Calculated properties

* W2MoS6 (#8), +2.4% (001) biaxial strain: r2SCAN+D3(BJ) calculated band gap 1.04 eV